{"formula": "amorphous indium gallium zinc oxide with an atomic ratio of In:Ga:Zn = 1:3:6", "case": "O atom (bonded to 2 Ga and 2 Zn; 3.70 Å from the defect) at an O vacancy (charge +2; the missing O was bonded to 1 Ga and 3 Zn; nearest metals Zn at 2.0 Å, Zn at 2.5 Å, Zn at 2.8 Å, Zn at 2.8 Å and Ga at 3.0 Å)", "xc": "HSE06 on r²SCAN geometries", "remark": "such values missed their lab check; a learned potential made the glass; includes a lasting rearrangement of the glass", "quadrupole coupling C_Q of ¹⁷O [MHz]": 1.09}
{"formula": "amorphous oxide of In and Zn in the atomic ratio 5:1", "case": "O atom (bonded to 4 In; 3.18 Å from the defect) at an O vacancy (charge +2; the missing O was bonded to 4 In; nearest metals In at 2.2 Å, In at 2.2 Å, In at 2.4 Å, In at 2.4 Å and In at 3.0 Å)", "xc": "HSE06 on r²SCAN geometries", "remark": "such values missed their lab check; a learned potential made the glass", "quadrupole coupling C_Q of ¹⁷O [MHz]": 2.91}
{"formula": "amorphous oxide of In and Zn in the atomic ratio 2:1", "case": "O atom (bonded to 2 In and 1 Zn; 3.30 Å from the defect) at interstitial H (charge +1; as a hydroxyl; nearest metals In at 2.7 Å, In at 2.8 Å, Zn at 2.8 Å, In at 2.9 Å and In at 3.1 Å)", "xc": "LAK on r²SCAN geometries", "remark": "such values missed their lab check; a learned potential made the glass", "quadrupole coupling C_Q of ¹⁷O [MHz]": 4.16}
{"formula": "amorphous oxide of Ga and Zn in the atomic ratio 1:1", "case": "O atom (bonded to 2 Ga and 1 Zn; 2.64 Å from the defect) at an O vacancy (charge +2; the missing O was bonded to 2 Ga and 1 Zn; nearest metals Ga at 1.7 Å, Ga at 2.0 Å, Zn at 2.3 Å, Ga at 2.6 Å and Ga at 2.7 Å)", "xc": "r2SCAN meta-GGA", "remark": "such values missed their lab check; a learned potential made the glass", "quadrupole coupling C_Q of ¹⁷O [MHz]": 5.70, "field-gradient asymmetry η": 0.27}
{"formula": "amorphous indium gallium zinc oxide with an atomic ratio of In:Ga:Zn = 1:1:4", "case": "O atom (bonded to 1 Ga and 3 Zn at 1.83 to 2.32 Å), defect-free, quenched sample 5", "xc": "r2SCAN meta-GGA", "remark": "such values missed their lab check; a learned potential made the glass", "quadrupole coupling C_Q of ¹⁷O [MHz]": -2.68, "field-gradient asymmetry η": 0.43}
{"formula": "amorphous oxide of Ga and Zn in the atomic ratio 2:1", "case": "O atom (bonded to 3 Ga; 2.56 Å from the defect) at interstitial H (charge -1; as H on metal; nearest metals Zn at 1.6 Å, Ga at 1.8 Å, Ga at 2.9 Å, Zn at 3.1 Å and Zn at 3.2 Å)", "xc": "HSE06 on r²SCAN geometries", "remark": "such values missed their lab check; a learned potential made the glass; usually not the lowest form at this charge", "quadrupole coupling C_Q of ¹⁷O [MHz]": 5.99}
{"formula": "amorphous oxide of Ga and Zn in the atomic ratio 1:2", "case": "O atom (bonded to 2 Ga and 2 Zn; 3.27 Å from the defect) at an O vacancy (charge 0; the missing O was bonded to 2 Ga and 1 Zn; nearest metals Zn at 1.5 Å, Ga at 1.9 Å, Ga at 2.4 Å, Zn at 3.2 Å and Zn at 3.4 Å)", "xc": "r2SCAN meta-GGA", "remark": "such values missed their lab check; a learned potential made the glass", "quadrupole coupling C_Q of ¹⁷O [MHz]": 3.09, "field-gradient asymmetry η": 0.49}
{"formula": "amorphous indium gallium zinc oxide with an atomic ratio of In:Ga:Zn = 3:2:1", "case": "O atom (bonded to 2 In and 2 Ga; 2.34 Å from the defect) at an O vacancy holding one H (charge -1; as H on metal; the missing O was bonded to 1 In, 2 Ga and 1 Zn; nearest metals Ga at 1.8 Å, In at 1.9 Å, Ga at 2.3 Å, Zn at 2.3 Å and Ga at 3.5 Å)", "xc": "r2SCAN meta-GGA", "remark": "such values missed their lab check; a learned potential made the glass; metals trap two of the electrons, and in HSE06 such forms are almost never as stable as charge +1", "quadrupole coupling C_Q of ¹⁷O [MHz]": -3.21, "field-gradient asymmetry η": 0.31}
{"formula": "amorphous Ga2O3", "case": "O atom (bonded to 3 Ga; 2.91 Å from the defect) at an O vacancy (charge +2; the missing O was bonded to 3 Ga; nearest metals Ga at 1.9 Å, Ga at 2.2 Å, Ga at 2.9 Å, Ga at 3.0 Å and Ga at 3.2 Å)", "xc": "LAK on r²SCAN geometries", "remark": "such values missed their lab check; a learned potential made the glass; includes a lasting rearrangement of the glass", "quadrupole coupling C_Q of ¹⁷O [MHz]": 5.86}
{"formula": "amorphous indium gallium zinc oxide with an atomic ratio of In:Ga:Zn = 3:1:1", "case": "O atom (bonded to 1 In and 3 Zn at 1.93 to 2.15 Å), defect-free, quenched sample 6", "xc": "HSE06 on r²SCAN geometries", "remark": "such values missed their lab check; a learned potential made the glass", "quadrupole coupling C_Q of ¹⁷O [MHz]": -1.53}
{"formula": "amorphous oxide of In and Ga in the atomic ratio 1:2", "case": "O atom (bonded to 1 In and 2 Ga; 3.80 Å from the defect) at an O vacancy (charge 0; the missing O was bonded to 2 In and 1 Ga; nearest metals Ga at 1.6 Å, In at 1.7 Å, In at 2.7 Å, In at 2.9 Å and Ga at 3.4 Å)", "xc": "r2SCAN meta-GGA", "remark": "such values missed their lab check; a learned potential made the glass", "quadrupole coupling C_Q of ¹⁷O [MHz]": 4.96, "field-gradient asymmetry η": 0.33}
{"formula": "amorphous oxide of In and Zn in the atomic ratio 1:5", "case": "O atom (bonded to 2 In and 2 Zn; 2.87 Å from the defect) at an O vacancy holding one H (charge -1; as H on metal; the missing O was bonded to 2 In and 2 Zn; nearest metals Zn at 1.8 Å, In at 2.3 Å, In at 2.4 Å, Zn at 2.7 Å and Zn at 3.6 Å)", "xc": "HSE06 on r²SCAN geometries", "remark": "such values missed their lab check; a learned potential made the glass; it may ionize in a larger cell; metals trap two of the electrons, and in HSE06 such forms are almost never as stable as charge +1", "quadrupole coupling C_Q of ¹⁷O [MHz]": 2.73}
{"formula": "amorphous In-Ga oxide (In:Ga = 1:5)", "case": "O atom (bonded to 3 Ga; to 2 Ga without the defect; 3.30 Å from the defect) at interstitial H (charge -1; as a hydroxyl; nearest metals Ga at 2.3 Å, Ga at 2.5 Å, Ga at 2.6 Å, Ga at 2.7 Å and Ga at 2.9 Å)", "xc": "HSE06 on r²SCAN geometries", "remark": "such values missed their lab check; a learned potential made the glass; metals trap two of the electrons, and in HSE06 such forms are almost never as stable as charge +1; includes a lasting rearrangement of the glass", "quadrupole coupling C_Q of ¹⁷O [MHz]": 4.83}
{"formula": "amorphous indium gallium zinc oxide with an atomic ratio of In:Ga:Zn = 2:3:1", "case": "O atom (bonded to 2 In and 2 Ga; 2.71 Å from the defect) at an O vacancy holding two H (charge 0; as two H on metals; the missing O was bonded to 2 In and 2 Ga; nearest metals Ga at 2.2 Å, In at 2.3 Å, In at 2.4 Å, Ga at 2.5 Å and In at 3.4 Å)", "xc": "HSE06 on r²SCAN geometries", "remark": "such values missed their lab check; a learned potential made the glass; the sign means little, as η is near 1", "quadrupole coupling C_Q of ¹⁷O [MHz]": -2.87}
{"formula": "amorphous In-Ga oxide (In:Ga = 2:1)", "case": "O atom (bonded to 2 In and 1 Ga at 1.80 to 2.20 Å), defect-free, quenched sample 4", "xc": "r2SCAN meta-GGA", "remark": "such values missed their lab check; a learned potential made the glass", "quadrupole coupling C_Q of ¹⁷O [MHz]": 4.35, "field-gradient asymmetry η": 0.67}
{"formula": "amorphous indium gallium zinc oxide with an atomic ratio of In:Ga:Zn = 1:2:1", "case": "O atom (bonded to 2 In and 1 Ga; 3.60 Å from the defect) at an O vacancy holding one H (charge -1; as H on metal; the missing O was bonded to 2 In and 1 Ga; nearest metals Zn at 1.6 Å, Ga at 1.7 Å, In at 2.3 Å, In at 2.5 Å and In at 3.7 Å)", "xc": "LAK on r²SCAN geometries", "remark": "such values missed their lab check; a learned potential made the glass; metals trap two of the electrons, and in HSE06 such forms are almost never as stable as charge +1", "quadrupole coupling C_Q of ¹⁷O [MHz]": 4.88}
{"formula": "amorphous In-Ga-Zn oxide (In:Ga:Zn = 2:1:2)", "case": "O atom (bonded to 2 In and 1 Ga; 3.26 Å from the defect) at an O vacancy holding one H (charge +1; as H on metal; the missing O was bonded to 3 In and 1 Zn; nearest metals In at 1.8 Å, Zn at 2.0 Å, In at 2.2 Å, Ga at 3.5 Å and Zn at 3.7 Å)", "xc": "r2SCAN meta-GGA", "remark": "such values missed their lab check; a learned potential made the glass; includes a lasting rearrangement of the glass", "quadrupole coupling C_Q of ¹⁷O [MHz]": 5.48, "field-gradient asymmetry η": 0.43}
{"formula": "amorphous In-Ga-Zn oxide (In:Ga:Zn = 1:4:1)", "case": "O atom (bonded to 2 Ga and 1 Zn; 2.61 Å from the defect) at interstitial H (charge -1; as H on metal; nearest metals Ga at 1.6 Å, Zn at 1.8 Å, Ga at 2.8 Å, Ga at 2.9 Å and In at 3.1 Å)", "xc": "LAK on r²SCAN geometries", "remark": "such values missed their lab check; a learned potential made the glass; usually not the lowest form at this charge; includes a lasting rearrangement of the glass", "quadrupole coupling C_Q of ¹⁷O [MHz]": 4.30}
{"formula": "a-InGaZnO4", "case": "O atom (neighbours Ga at 1.84 Å (which has 4 O), In at 2.12 Å (5 O), In at 2.16 Å (5 O); 3.27 Å from the defect) at an O vacancy with one H 3.4 Å away (charge -1; as H on metal; the missing O was bonded to 3 In and 1 Ga; the metals nearest to the vacant site are Ga at 1.5 Å, Zn at 1.9 Å, Ga at 2.2 Å, Zn at 3.2 Å and Ga at 3.3 Å)", "xc": "LAK on r²SCAN geometries", "remark": "such values missed their lab check; a learned potential made the glass; metals trap two of the electrons, and in HSE06 such forms are almost never as stable as charge +1", "quadrupole coupling C_Q of ¹⁷O [MHz]": 4.73, "field-gradient asymmetry η": 0.34}
{"formula": "amorphous indium gallium zinc oxide with an atomic ratio of In:Ga:Zn = 5:1:6", "case": "O atom (bonded to 2 In and 2 Zn; to 2 In and 3 Zn without the defect; 2.78 Å from the defect) at an O vacancy (charge +2; the missing O was bonded to 1 In and 2 Zn; nearest metals In at 2.2 Å, Zn at 2.7 Å, Zn at 2.8 Å, Zn at 2.8 Å and Zn at 3.0 Å)", "xc": "LAK on r²SCAN geometries", "remark": "such values missed their lab check; a learned potential made the glass; includes a lasting rearrangement of the glass", "quadrupole coupling C_Q of ¹⁷O [MHz]": 1.69}
{"formula": "amorphous oxide of In and Ga in the atomic ratio 3:1", "case": "O atom (bonded to 3 In; 2.49 Å from the defect) at an O vacancy holding two H (charge 0; as two H on metals; the missing O was bonded to 3 In and 1 Ga; nearest metals Ga at 2.1 Å, In at 2.2 Å, In at 2.2 Å, In at 2.3 Å and In at 3.6 Å)", "xc": "r2SCAN meta-GGA", "remark": "such values missed their lab check; a learned potential made the glass", "quadrupole coupling C_Q of ¹⁷O [MHz]": 4.50, "field-gradient asymmetry η": 0.81}
{"formula": "amorphous oxide of Ga and Zn in the atomic ratio 5:1", "case": "O atom (bonded to 3 Ga; 3.27 Å from the defect) at an O vacancy with one H 2.1 Å away (charge -1; as H on metal; the missing O was bonded to 3 Ga; the metals nearest to the vacant site are Ga at 1.5 Å, Ga at 1.6 Å, Ga at 2.1 Å, Ga at 3.2 Å and Zn at 3.3 Å)", "xc": "LAK on r²SCAN geometries", "remark": "such values missed their lab check; a learned potential made the glass; metals trap two of the electrons", "quadrupole coupling C_Q of ¹⁷O [MHz]": 4.12}
{"formula": "amorphous indium gallium zinc oxide with an atomic ratio of In:Ga:Zn = 1:1:2", "case": "O atom (bonded to 2 In and 2 Zn; to 2 In and 1 Zn without the defect; 3.08 Å from the defect) at an O vacancy (charge 0; the missing O was bonded to 1 In, 1 Ga and 2 Zn; nearest metals Ga at 1.6 Å, In at 1.6 Å, Zn at 2.7 Å, Zn at 2.9 Å and Ga at 3.1 Å)", "xc": "r2SCAN meta-GGA", "remark": "such values missed their lab check; a learned potential made the glass", "quadrupole coupling C_Q of ¹⁷O [MHz]": -2.94, "field-gradient asymmetry η": 0.50}
{"formula": "amorphous indium gallium zinc oxide with an atomic ratio of In:Ga:Zn = 10:1:1", "case": "O atom (bonded to 3 In and 1 Zn; 3.13 Å from the defect) at an O vacancy with one H 3.6 Å away (charge -1; as H on metal; the missing O was bonded to 3 In and 1 Zn; the metals nearest to the vacant site are In at 1.7 Å, In at 2.0 Å, In at 2.3 Å, In at 3.5 Å and In at 3.9 Å)", "xc": "r2SCAN meta-GGA", "remark": "such values missed their lab check; a learned potential made the glass; it may ionize in a larger cell; metals trap two of the electrons, and in HSE06 such forms are almost never as stable as charge +1; the sign means little, as η is near 1", "quadrupole coupling C_Q of ¹⁷O [MHz]": -2.30, "field-gradient asymmetry η": 0.99}
{"formula": "amorphous indium gallium zinc oxide with an atomic ratio of In:Ga:Zn = 2:1:3", "case": "O atom (bonded to 2 In and 2 Zn; 2.57 Å from the defect) at an O vacancy holding one H (charge +1; as H on metal; the missing O was bonded to 3 In and 1 Zn; nearest metals In at 2.0 Å, Zn at 2.3 Å, In at 2.4 Å, In at 2.5 Å and Zn at 2.8 Å)", "xc": "r2SCAN meta-GGA", "remark": "such values missed their lab check; a learned potential made the glass; the sign means little, as η is near 1", "quadrupole coupling C_Q of ¹⁷O [MHz]": -1.88, "field-gradient asymmetry η": 0.98}
{"formula": "amorphous indium gallium zinc oxide with an atomic ratio of In:Ga:Zn = 5:1:3", "case": "O atom (bonded to 1 In, 1 Ga and 1 Zn; 2.64 Å from the defect) at an O vacancy holding one H (charge -1; as H on metal; the missing O was bonded to 4 In; nearest metals In at 1.7 Å, In at 1.8 Å, In at 2.2 Å, In at 2.4 Å and Zn at 3.2 Å)", "xc": "r2SCAN meta-GGA", "remark": "such values missed their lab check; a learned potential made the glass; it may ionize in a larger cell; metals trap two of the electrons, and in HSE06 such forms are almost never as stable as charge +1; the sign means little, as η is near 1", "quadrupole coupling C_Q of ¹⁷O [MHz]": -4.54, "field-gradient asymmetry η": 0.90}
{"formula": "amorphous oxide of Ga and Zn in the atomic ratio 1:5", "case": "O atom (bonded to 1 Ga and 3 Zn; 3.15 Å from the defect) at an O vacancy holding two H (charge +2; as one H on metal and a hydroxyl; the missing O was bonded to 1 Ga and 3 Zn; nearest metals Ga at 1.7 Å, Zn at 2.1 Å, Zn at 2.1 Å, Zn at 2.3 Å and Zn at 3.4 Å)", "xc": "LAK on r²SCAN geometries", "remark": "such values missed their lab check; a learned potential made the glass", "quadrupole coupling C_Q of ¹⁷O [MHz]": 2.90}
{"formula": "amorphous In-Zn oxide (In:Zn = 1:2)", "case": "O atom (bonded to 4 Zn; 3.18 Å from the defect) at an O vacancy (charge +2; the missing O was bonded to 2 In and 2 Zn; nearest metals Zn at 2.1 Å, Zn at 2.3 Å, In at 2.4 Å, In at 2.4 Å and Zn at 2.8 Å)", "xc": "r2SCAN meta-GGA", "remark": "such values missed their lab check; a learned potential made the glass; includes a lasting rearrangement of the glass", "quadrupole coupling C_Q of ¹⁷O [MHz]": 2.18, "field-gradient asymmetry η": 0.47}
{"formula": "amorphous oxide of In and Ga in the atomic ratio 1:1", "case": "O atom (bonded to 1 In and 2 Ga; 2.78 Å from the defect) at interstitial H (charge -1; as a hydroxyl; nearest metals Ga at 2.3 Å, Ga at 2.6 Å, In at 2.6 Å, Ga at 2.6 Å and In at 2.7 Å)", "xc": "HSE06 on r²SCAN geometries", "remark": "such values missed their lab check; a learned potential made the glass; metals trap two of the electrons, and in HSE06 such forms are almost never as stable as charge +1; includes a lasting rearrangement of the glass", "quadrupole coupling C_Q of ¹⁷O [MHz]": 6.23}
{"formula": "amorphous In-Ga-Zn oxide (In:Ga:Zn = 2:1:1)", "case": "O atom (bonded to 2 In, 1 Ga and 1 Zn; 2.83 Å from the defect) at an O vacancy (charge 0; the missing O was bonded to 1 In, 2 Ga and 1 Zn; nearest metals Ga at 1.6 Å, Ga at 1.6 Å, In at 2.2 Å, Zn at 2.4 Å and In at 3.7 Å)", "xc": "HSE06 on r²SCAN geometries", "remark": "such values missed their lab check; a learned potential made the glass", "quadrupole coupling C_Q of ¹⁷O [MHz]": 2.20}
{"formula": "amorphous indium gallium zinc oxide with an atomic ratio of In:Ga:Zn = 4:1:1", "case": "O atom (bonded to 2 In and 1 Ga; to 3 In and 1 Ga without the defect; 2.47 Å from the defect) at an O vacancy holding one H (charge -1; as H on metal; the missing O was bonded to 1 In and 2 Ga; nearest metals Ga at 1.6 Å, In at 1.7 Å, Ga at 2.1 Å, In at 3.5 Å and In at 3.6 Å)", "xc": "LAK on r²SCAN geometries", "remark": "such values missed their lab check; a learned potential made the glass; it may ionize in a larger cell; metals trap two of the electrons, and in HSE06 such forms are almost never as stable as charge +1", "quadrupole coupling C_Q of ¹⁷O [MHz]": 3.51}
{"formula": "amorphous indium gallium zinc oxide with an atomic ratio of In:Ga:Zn = 3:1:2", "case": "O atom (bonded to 3 In and 1 Zn; 2.89 Å from the defect) at an O vacancy (charge 0; the missing O was bonded to 3 In and 1 Ga; nearest metals In at 1.5 Å, Ga at 1.8 Å, In at 2.3 Å, In at 2.4 Å and Zn at 3.0 Å)", "xc": "HSE06 on r²SCAN geometries", "remark": "such values missed their lab check; a learned potential made the glass; it may ionize in a larger cell", "quadrupole coupling C_Q of ¹⁷O [MHz]": -3.54}